Ir4CuZnGa2 (P4/mmm) by PBEsol → average DOS within approximately ±0.2 eV of the Fermi level 0.625 states/eV per atom
Ga2B2As3Sb (P3m1), +2% biaxial strain in the (10-10) plane, other dimensions held by TM → average DOS within approximately ±0.2 eV of the Fermi level 0.183 states/eV per atom
Rh4Zn3P (I4/mmm) by PET-MAD-S 1.6 (machine-learned potential) → elastic stiffness c44 70.14 GPa, Poisson's ratio from the Hill-averaged bulk and shear moduli 0.320, longitudinal wave speed cL in a polycrystal 5.300 km/s, transverse wave speed cT in a polycrystalline solid 2.728 km/s, elastic Debye temperature θD 386.4 K
carbon tetraiodide (C2/c), at 8 GPa by PET-OMat-S+D3(BJ) (machine-learned potential) → atomic volume 25.8 Å³/atom